monoclinic Zr8C2N (space group C2/m) was studied in r2SCAN, where its mean interband ε2 from 800 to 2500 nm equals 35.
RhCu4Zn (space group C2/m) was studied in r2SCAN, where its mean interband ε2 from 800 to 2500 nm equals 31.
Within r2SCAN, orthorhombic Au4Ge (space group Cmmm) is found to have a mean interband ε2 from 800 to 2500 nm of 24.
Within r2SCAN, tetragonal CaY2SnC (space group P4/mmm) is found to have a mean interband ε2 from 800 to 2500 nm of 13.